Crystal & Symmetry & Case & Functional & Remark & Surface energy [J/m2] \\
\hline
YScRuAg & P4mm & (110) surface plane, 11.7 Å slab & r2SCAN meta-GGA & - & 1.4 \\
Sr$_2$ScSbO$_6$ & P2$_1$/c & (010) surface plane, 8.5 Å slab & GGA-PBEsol & - & 1.4 \\
RbSr$_2$TaO$_5$ & Immm & (010) surface plane, 6.2 Å slab & GGA-PBEsol & - & 0.9 \\
InSn$_3$ & P$\bar{6}$m2 & (11$\bar{2}$0) surface plane, 8.2 Å slab & r2SCAN meta-GGA & doubtful: it includes the strain energy of another functional's geometry & 0.3 \\
Mg$_2$BN$_2$Br & C2/c & (001) surface plane, 12.2 Å slab & LAK & doubtful: it includes the strain energy of another functional's geometry & 0.6 \\
Na$_2$Fe$_2$OSe$_2$ & I4/mmm & (100) surface plane, 4.0 Å slab & r2SCAN meta-GGA & - & 0.6 \\
perovskite YGaO3 & Pnma & (100) surface, 5.5 Å film & r2SCAN meta-GGA & - & 1.4 \\
BaPtPdIn2 & P4/nmm & (100) surface, 4.7 Å film & WC & doubtful: it includes the strain energy of another functional's geometry & 0.8 \\
PdPbF$_6$ & R$\bar{3}$m & (11$\bar{2}$0) surface plane, 7.3 Å slab & HSE06 hybrid DFT & - & 0.1 \\
WVO$_4$ & P$\bar{4}$2$_1$m & (001) surface plane, 11.1 Å slab & MACE-MPA-0 (machine-learned potential) & - & 2.0 \\
Rb$_2$MnHgCl$_6$ & Fm$\bar{3}$m & (100) surface plane, 7.2 Å slab & DFT-LDA & not the ground state; doubtful: it includes the strain energy of another functional's geometry & 0.4 \\
MgPd$_3$P & P2$_1$/m & (010) surface plane, 7.8 Å slab & HSE12s & doubtful: it includes the strain energy of another functional's geometry & 1.1 \\
Ti$_3$Nb$_2$ & I4/mmm & (001) surface plane, 7.3 Å slab & r2SCAN meta-GGA & - & 1.8 \\
HfCoSi & Pnma & (001) surface plane, 14.0 Å slab & r2SCAN+rVV10+SOC & doubtful: it includes the strain energy of another functional's geometry & 3.1 \\
vacancy-ordered double perovskite K$_2$TiCl$_6$ & Fm$\bar{3}$m & (111) surface plane, 16.9 Å slab & GGA-PBEsol & - & 0.1 \\
MgRuAs & P$\bar{6}$2m & (10$\bar{1}$0) surface plane, 17.3 Å slab & r2SCAN+SOC & - & 1.5 \\
Zr$_6$GeBi$_2$ & P$\bar{6}$2m & (10$\bar{1}$0) surface plane, 6.6 Å slab & GGA-PBEsol & - & 1.4 \\
YInGaN$_3$ & P2$_1$ & (100) surface plane, 10.6 Å slab & HSE06 hybrid DFT & - & 1.6 \\
ZrAg$_5$ & C2/m & (110) surface plane, 11.0 Å slab & MACE-MPA-0 (machine-learned potential) & - & 1.1 \\
C14 TiZn2 & P63/mmc & (10-10) surface, 4.3 Å film & r2SCAN meta-GGA & doubtful & 1.7 \\
ordered In$_{0.5}$Al$_{0.5}$As & P3m1 & (11$\bar{2}$0) surface plane, 4.1 Å slab & HSE06 hybrid DFT & - & 0.5 \\
HgZn4SeTe4 & Cm & (010) surface, 4.3 Å film & r2SCAN+rVV10 & - & 0.3 \\
Mg2Cd2Se3Te & R3m & (11-20) surface, 8.7 Å film & MACE-MPA-0+D3(BJ) (machine-learned potential) & - & 0.5 \\
YRhAl$_4$Ge$_2$ & R$\bar{3}$m & (11$\bar{2}$0) surface plane, 10.2 Å slab & r2SCAN meta-GGA & - & 1.4 \\
ZrTa$_5$Mo$_6$ & Immm & (001) surface plane, 20.4 Å slab & HSE03 & doubtful: it includes the strain energy of another functional's geometry & 2.9 \\
Fe2PtPdNi2 & P4/mmm & (101) surface, 10.2 Å film & r2SCAN+rVV10 & doubtful: it includes the strain energy of another functional's geometry & 2.4 \\
Pd2AuCu3 & P4/mmm & (110) surface, 8.6 Å film & GGA-PBEsol & - & 1.6 \\
Pd4Au3Al & I4/mmm & (100) surface, 10.2 Å film & EAM (force field) & - & 1.3 \\
Fe$_3$Ir & R$\bar{3}$m & (0001) surface plane, 4.3 Å slab & HSE06 hybrid DFT & doubtful: it includes the strain energy of another functional's geometry & 2.5 \\
Sr$_2$Ca & I4/mmm & (110) surface plane, 8.7 Å slab & GGA-PBEsol & - & 0.4 \\
Au5Ag4In2 & Pbam & (010) surface, 9.3 Å film & GGA-PBEsol & - & 0.8 \\
Ca$_3$AuSn$_3$Ge$_2$ & P$\bar{6}$2m & (10$\bar{1}$0) surface plane, 13.0 Å slab & GGA-PBEsol & - & 0.6 \\